Within RPBE, rhodium at the Σ19 (116)[1-10] symmetric tilt boundary of body-centered cubic Mo (areal solute density 1/0.61 nm⁻²) (remark: only its sign in r2SCAN was checked against measurements) is found to have a Rice-Wang strengthening energy per solute atom (positive = strengthening, negative = embrittling), solute left at its as-cleaved site of 0.01 eV.

Mn substituting for Mo at the (211) twin boundary in C11b MoSi2 (areal solute density 1/0.85 nm⁻²) was studied in RPBE (remark: not checked against measurements), where its change in Griffith work of interfacial separation per solute atom (Rice-Wang, negative if embrittling), solute at the energetically preferred site on either fracture surface equals -0.64 eV.

Within RPBE, substitutional S_Al at the coincidence boundary between Al3Sc (111) and N-terminated wz-AlN (000-1) (solute coverage 1 atom per 1.16 nm², 4:13 coincidence cell, 13.9° rotation, AlN strained 3.2% and 3.2%) (remark: the same calculation in r2SCAN missed its lab check; an idealized interface, with no sites tried inside the AlN; the conductor would break within itself first; the fracture surfaces are metastable) is found to have a solute-induced change in the work of separation per solute atom in the Rice-Wang model, solute on the Al3Sc side after fracture (negative = embrittling) of -1.23 eV.

Within DFT-PBEsol, interstitial C at the coincidence interface of Si-terminated CoSi2(111) with N-terminated wurtzite AlN(000-1) (solute coverage 1 atom per 1.10 nm², 9:13 coincidence cell, 13.9° rotation, AlN strained 0.7% and 0.7%) (remark: the same calculation in r2SCAN missed its lab check; an idealized interface, with no sites tried inside the AlN; it's nearly two separate defects in one place; on the faces it's nearly two separate defects; the conductor would break within itself first) is found to have a solute-induced change in the work of separation per solute atom in the Rice-Wang model, solute on the CoSi2 side after fracture (negative = embrittling) of 0.43 eV.

P at the Cu(001)/TiN(001) coincidence interface (solute coverage 1 atom per 0.83 nm², 13:9 coincidence cell, 33.7° rotation, TiN strained 1.5% and 1.5%) was studied in DFT (r2SCAN) (remark: this method missed its lab check; an idealized interface, with no sites tried inside the TiN), where its free-surface minus interface segregation energy per solute atom (Rice-Wang, negative = embrittling), with the solute on the Cu fracture surface equals -0.92 eV and its segregation-induced change in ideal work of fracture per unit area, solute ending up on the Cu fracture surface equals -0.18 J/m^2.

the (101) twin boundary of MnP-structure NiSi doped with O on an interstitial site (areal solute density 1/1.01 nm⁻²) was studied in DFT (r2SCAN) (remark: not checked against measurements; the fracture surfaces are metastable), where its Rice-Wang strengthening energy per solute atom (positive = strengthening, negative = embrittling), solute left at its as-cleaved site equals -0.28 eV, its change in the Griffith work of interfacial separation due to the solute (solute left at the site where cleavage finds it) equals -0.04 J/m^2 and its free-surface segregation energy from its most stable form, which pushes one Ni off its site into an interstice, in bulk NiSi (negative if bound) (solute left where the cleavage finds it) equals -2.21 eV.

substitutional Cl on an Mo site at the coincidence interface between tetragonal MoSi2(110) and Ru(0001) (1.24 nm² of interface per solute atom, supercell with 7:19 surface cells, rotation angle 4.2°, in-plane strains in Ru of 1.6% and 1.3%) was studied in DFT (r2SCAN) (remark: this method missed its lab check; an idealized interface, with no sites tried inside the Ru; the conductor would break within itself first), where its free-surface minus interface segregation energy per solute atom (Rice-Wang, negative = embrittling), with the solute on the Ru fracture surface equals -4.40 eV and its segregation-induced change in ideal work of fracture per unit area, solute ending up on the Ru fracture surface equals -0.57 J/m^2.

Mo-for-Ni substitution at the NiAl(110)‖bcc-Ta(110) coincidence interface (0.70 nm² of interface per solute atom, supercell with 2:3 surface cells, rotation angle 0°, in-plane strains in Ta of 0.1% and 0.1%) was studied in DFT (r2SCAN) (remark: this method missed its lab check; an idealized interface, with no sites tried inside the Ta; the conductor would break within itself first), where its solute-induced change in the work of separation per solute atom in the Rice-Wang model, solute on the NiAl side after fracture (negative = embrittling) equals 0.57 eV and its shift in the work of separation per unit interface area due to segregation, for cleavage leaving the solute on NiAl equals 0.13 J/m^2.

Within RPBE, Zn at the coherent interface of Ir(111) with Ru(0001) (one solute atom per 0.77 nm², matched at 1:1 surface cells, rotated by 0°, Ru strained by 0.5% and 0.5%) (remark: the same calculation in r2SCAN missed its lab check; an idealized interface, with no sites tried inside the Ru; the conductor would break within itself first) is found to have a free-surface minus interface segregation energy per solute atom (Rice-Wang, negative = embrittling), with the solute on the Ru fracture surface of -0.39 eV.

Within RPBE, nitrogen at the Σ19 (116)[1-10] symmetric tilt boundary of body-centered cubic W (areal solute density 1/0.62 nm⁻²) (remark: only its sign in r2SCAN was checked against measurements) is found to have a Rice-Wang strengthening energy per solute atom (positive = strengthening, negative = embrittling), solute left at its as-cleaved site of -0.49 eV.

Within RPBE, Ru substituting for Al at the coincidence interface of NiAl(110) with Si-terminated 3C-SiC(111) (one solute atom per 1.16 nm², matched at 10:14 surface cells, rotated by 10.9°, SiC strained by 1.4% and -0.6%) (remark: the same calculation in r2SCAN missed its lab check; an idealized interface, with no sites tried inside the SiC; includes a transfer of charge that parted faces wouldn't have) is found to have a solute-induced change in the work of separation per solute atom in the Rice-Wang model, solute on the SiC side after fracture (negative = embrittling) of 0.87 eV.

Within RPBE, Cu substituting for Mo at the coincidence interface of tetragonal MoSi2(110) with β-Si3N4(0001) (solute coverage 1 atom per 0.53 nm², 3:1 coincidence cell, 29.9° rotation, Si3N4 strained 3.1% and 2.8%) (remark: the same calculation in r2SCAN missed its lab check; an idealized interface, with no sites tried inside the Si3N4; the fracture surfaces are metastable) is found to have a solute-induced change in the work of separation per solute atom in the Rice-Wang model, solute on the MoSi2 side after fracture (negative = embrittling) of 0.37 eV.

Pt at the coincidence interface of Cu(111) with Si-terminated 3C-SiC(111) (one solute atom per 0.72 nm², matched at 13:9 surface cells, rotated by 13.9°, SiC strained by -1.4% and -1.4%) was studied in DFT-PBEsol (remark: the same calculation in r2SCAN missed its lab check; an idealized interface, with no sites tried inside the SiC; the conductor would break within itself first), where its free-surface minus interface segregation energy per solute atom (Rice-Wang, negative = embrittling), with the solute on the Cu fracture surface equals 0.30 eV.

F at the (21-31) twin boundary in hcp Ru (one solute atom per 0.93 nm²) was studied in RPBE (remark: only its sign in r2SCAN was checked against measurements), where its Rice-Wang strengthening energy per solute atom (positive = strengthening, negative = embrittling), solute left at its as-cleaved site equals -3.28 eV.

S at the coincidence-site interface formed by Ru(0001) and 3C-SiC(111) with Si termination (solute coverage 1 atom per 0.76 nm², 4:3 coincidence cell, 30° rotation, SiC strained 1.4% and 1.4%) was studied in DFT-PBEsol (remark: the same calculation in r2SCAN missed its lab check; an idealized interface, with no sites tried inside the SiC; includes a transfer of charge that parted faces wouldn't have), where its solute-induced change in the work of separation per solute atom in the Rice-Wang model, solute on the SiC side after fracture (negative = embrittling) equals -3.42 eV.

Bi at the Mo/α-Al2O3 coincidence phase boundary, (110) plane of Mo against the Al-terminated (0001) plane of α-Al2O3 (solute coverage 1 atom per 0.77 nm², 11:4 coincidence cell, 7.1° rotation, Al2O3 strained 2.4% and -3.9%) was studied in DFT (r2SCAN) (remark: this method missed its lab check; an idealized interface, with no sites tried inside the Al2O3; the cell's two interfaces act on each other across the thin layer), where its free-surface minus interface segregation energy per solute atom (Rice-Wang, negative = embrittling), with the solute on the Mo fracture surface equals -3.10 eV and its segregation-induced change in ideal work of fracture per unit area, solute ending up on the Mo fracture surface equals -0.64 J/m^2.

Within DFT-PBEsol, interfacial Pt in the Cu(111)/Ta-TaN(0001) coincidence interface (Ta-terminated TaN, WC structure type) (solute coverage 1 atom per 0.66 nm², 4:3 coincidence cell, 30° rotation, TaN strained -0.6% and -0.6%) (remark: the same calculation in r2SCAN missed its lab check; an idealized interface, with no sites tried inside the TaN; the conductor would break within itself first) is found to have a solute-induced change in the work of separation per solute atom in the Rice-Wang model, solute on the TaN side after fracture (negative = embrittling) of -0.34 eV.

Within DFT-PBEsol, zinc at the [1-10] tilt Σ11 (332) symmetric coincidence-site-lattice grain boundary in FCC Cu (areal solute density 1/1.20 nm⁻²) (remark: only its sign in r2SCAN was checked against measurements) is found to have a Rice-Wang strengthening energy per solute atom (positive = strengthening, negative = embrittling), solute left at its as-cleaved site of -0.12 eV.

Ge_Rh at the Σ3 (112)[1-10] STGB in CsCl-type RhAl (areal solute density 1/0.87 nm⁻²) was studied in RPBE (remark: not checked against measurements), where its change in Griffith work of interfacial separation per solute atom (Rice-Wang, negative if embrittling), solute at the energetically preferred site on either fracture surface equals -2.28 eV.

Within RPBE, Si-site Mg at the commensurate tetragonal WSi2(110)/TiN(111) heterointerface, Ti-terminated on the TiN side (solute coverage 1 atom per 0.71 nm², 4:9 coincidence cell, 0.2° rotation, TiN strained 1.2% and 0.4%) (remark: the same calculation in r2SCAN missed its lab check; an idealized interface, with no sites tried inside the TiN; the conductor would break within itself first) is found to have a solute-induced change in the work of separation per solute atom in the Rice-Wang model, solute on the WSi2 side after fracture (negative = embrittling) of -1.00 eV.

C substituting for Si at the metastable form of the coincidence interface of Si-terminated NiSi2(111) with O-terminated α-quartz SiO2(0001) (solute coverage 1 atom per 0.88 nm², 7:4 coincidence cell, 19.1° rotation, SiO2 strained 2.4% and 2.4%) was studied in DFT (r2SCAN) (remark: this method missed its lab check; an idealized interface, with no sites tried inside the SiO2; the partner has distorted; the clean interface may be only metastable; a lower, rearranged form isn't counted; may depend strongly on the coverage; the conductor would break within itself first; the fracture surfaces are metastable; the bare oxygen-rich face may have a lower form), where its solute-induced change in the work of separation per solute atom in the Rice-Wang model, solute on the NiSi2 side after fracture (negative = embrittling) equals -0.49 eV and its shift in the work of separation per unit interface area due to segregation, for cleavage leaving the solute on NiSi2 equals -0.09 J/m^2.

Within DFT (r2SCAN), Mg substituting for W at the (211) twin boundary in C11b WSi2 (areal solute density 1/0.85 nm⁻²) (remark: not checked against measurements) is found to have a change in Griffith work of interfacial separation per solute atom (Rice-Wang, negative if embrittling), solute at the energetically preferred site on either fracture surface of -2.04 eV, a change in the Griffith work of interfacial separation due to the solute (most stable site on either fracture surface) of -0.38 J/m^2 and an energy to transfer the solute from a substitutional site in bulk WSi2 to its most stable site on either fracture surface of -3.18 eV.

Al substituting for W at the coincidence interface of tetragonal WSi2(110) with Ta-terminated WC-type TaN(0001) (one solute atom per 0.71 nm², matched at 4:9 surface cells, rotated by 0.2°, TaN strained by 3.1% and 2.3%) was studied in DFT-PBEsol (remark: the same calculation in r2SCAN missed its lab check; an idealized interface, with no sites tried inside the TaN; the conductor would break within itself first), where its solute-induced change in the work of separation per solute atom in the Rice-Wang model, solute on the WSi2 side after fracture (negative = embrittling) equals -1.23 eV.

Within DFT (r2SCAN), P substituting for Si at the coincidence interface of tetragonal MoSi2(110) with Ti(0001) (one solute atom per 0.71 nm², matched at 4:9 surface cells, rotated by 0.1°, Ti strained by 2.8% and 2.5%) (remark: this method missed its lab check; an idealized interface, with no sites tried inside the Ti; a lower structure may exist; a lower, rearranged form isn't counted; the conductor would break within itself first) is found to have a solute-induced change in the work of separation per solute atom in the Rice-Wang model, solute on the MoSi2 side after fracture (negative = embrittling) of 0.46 eV and a shift in the work of separation per unit interface area due to segregation, for cleavage leaving the solute on MoSi2 of 0.10 J/m^2.

Within DFT-PBEsol, O (interstitial) at the TiSi2(001)∥TiN(111) coincidence interface (Strukturbericht C54 TiSi2, N-terminated TiN) (one solute atom in 1.38 nm², cells matched 7:19 at the surfaces, in-plane twist 4.2°, TiN strains -3.1% and -3.6%, abc setting ordered shortest to longest) (remark: the same calculation in r2SCAN missed its lab check; an idealized interface, with no sites tried inside the TiN; may depend strongly on the coverage; the fracture surfaces are metastable; the conductor would break within itself first) is found to have a solute-induced change in the work of separation per solute atom in the Rice-Wang model, solute on the TiN side after fracture (negative = embrittling) of 3.47 eV.

Ti at the coincidence interface of Mo(110) with two sheets of graphene (1.12 nm² per solute atom, 16:22 coincidence of surface unit cells, 6.2° in-plane rotation, strain in graphene of -0.1% and -2.6%) was studied in rev-vdW-DF2 (remark: the same calculation in r2SCAN missed its lab check; an idealized interface, with no sites tried inside the graphene), where its segregation-induced change in the ideal work of separation per solute atom left on the graphene side (Rice-Wang, negative = embrittling) equals 5.07 eV.

Within DFT-PBEsol, an atom of nickel replacing scandium at the coincidence interface joining the (111) face of Al3Sc to the (0001) face of titanium (0.87 nm² of interface per solute atom, supercell with 1:4 surface cells, rotation angle 0°, in-plane strains in Ti of -1.6% and -1.6%) (remark: the same calculation in r2SCAN missed its lab check; an idealized interface, with no sites tried inside the Ti; the conductor would break within itself first) is found to have a free-surface minus interface segregation energy per solute atom (Rice-Wang, negative = embrittling), with the solute on the Ti fracture surface of 1.51 eV.

substitutional Ru on Al sites at the Al3Sc(111)/TiN(111) interface (Ti-terminated TiN) (solute coverage 1 atom per 0.87 nm², 1:4 coincidence cell, 0° rotation, TiN strained -3.4% and -3.4%) was studied in DFT-PBEsol (remark: the same calculation in r2SCAN missed its lab check; an idealized interface, with no sites tried inside the TiN; the conductor would break within itself first), where its solute-induced change in the work of separation per solute atom in the Rice-Wang model, solute on the Al3Sc side after fracture (negative = embrittling) equals 0.13 eV.

Within DFT-PBEsol, S replacing Si at the coincidence-site interface joining the (001) face of B20 CoSi to the (110) face of body-centred cubic Ta (1.15 nm² of interface per solute atom, supercell with 6:15 surface cells, rotation angle 1°, in-plane strains in Ta of 2.7% and -3.2%) (remark: the same calculation in r2SCAN missed its lab check; an idealized interface, with no sites tried inside the Ta; the interface was relaxed in a higher electronic state; the conductor would break within itself first) is found to have a solute-induced change in the work of separation per solute atom in the Rice-Wang model, solute on the CoSi side after fracture (negative = embrittling) of -0.69 eV.

Within RPBE, the Zn impurity at the Mo(110)/bcc-Ta(110) coincidence-site-lattice interface (0.63 nm² of interface per solute atom, supercell with 9:8 surface cells, rotation angle 19.5°, in-plane strains in Ta of 1.1% and 1.1%) (remark: the same calculation in r2SCAN missed its lab check; an idealized interface, with no sites tried inside the Ta; an atom of the conductor has entered the other material) is found to have a free-surface minus interface segregation energy per solute atom (Rice-Wang, negative = embrittling), with the solute on the Mo fracture surface of -1.52 eV.

Within RPBE, Co at the coincidence interface of Rh(111) with TiN(001) (one solute atom per 1.00 nm², matched at 16:11 surface cells, rotated by 4.3°, TiN strained by 2.4% and -0.8%) (remark: the same calculation in r2SCAN missed its lab check; an idealized interface, with no sites tried inside the TiN) is found to have a solute-induced change in the work of separation per solute atom in the Rice-Wang model, solute on the TiN side after fracture (negative = embrittling) of 2.54 eV.

Within RPBE, H at the W(001)/TiN(001) coincidence interface (solute coverage 1 atom per 0.80 nm², 8:9 coincidence cell, 45° rotation, TiN strained -0.2% and -0.2%) (remark: the same calculation in r2SCAN missed its lab check; an idealized interface, with no sites tried inside the TiN) is found to have a solute-induced change in the work of separation per solute atom in the Rice-Wang model, solute on the TiN side after fracture (negative = embrittling) of 0.51 eV.